Crystal, Case, Functional, Theoretical smallest direct gap [eV]
thortveitite-type Sc₂Ge₂O₇, at 6 GPa, DFT-PBEsol, 4.589